BaSrH3Cl (C2/m) was studied in r2SCAN, where its mean distance from the Cl site to its 14 nearest neighbours equals 3.385 Å.